Cd$_{2}$Zn$_{3}$S$_{3}$Se$_{2}$ (R3m) was studied in DFT-PBEsol, where its formation energy from the elements equals -0.65 eV/atom.